DFT results

binary-encounter-Bethe (BEB) theory on Hartree-Fock orbitals with an ωB97M-V threshold run on gaseous SnH2F2, name: difluorodihydridotin (remark: not checked against measurements) finished: electron-impact TICS at 15 eV = 0.226 Å², electron-impact TICS at 20 eV = 1.17 Å², electron-impact TICS at 30 eV = 3.11 Å², electron-impact TICS at 50 eV = 4.89 Å², electron-impact TICS at 70 eV = 5.50 Å², electron-impact TICS at 100 eV = 5.65 Å²
LAK with a full core hole on r²SCAN geometries run on amorphous In-Ga-Zn oxide (In:Ga:Zn = 1:3:6), O atom (neighbours Ga at 1.85 Å (which has 4 O), Zn at 1.93 Å (4 O), Zn at 1.99 Å (4 O), Zn at 2.13 Å (4 O)), defect-free, quenched sample 4, 1 eV broadening, energy scale calibrated to ZnO's measured peak (remark: not checked against measurements; a learned potential made the glass) finished: σ_peak (O K-edge absorption, 1st of 2 peaks) = 1.39 Mb, O K-edge XAS intensity at the top of peak 2 of 2 (as a cross section) = 1.02 Mb